First-principles data

r²SCAN run on YRhPO [P4/nmm], (100) facet, 5.9 Å thick finished: work function φ = 4.1 eV
GGA-PBEsol run on L12 DyAl3, (111) facet, 9.7 Å thick finished: E_surf = 1.5 J m⁻²